Calculated properties

Mg₂Y₂LuIn [P3̄m1, #164] was studied in HSE06 hybrid DFT, where its heat of formation equals -0.32 eV per atom.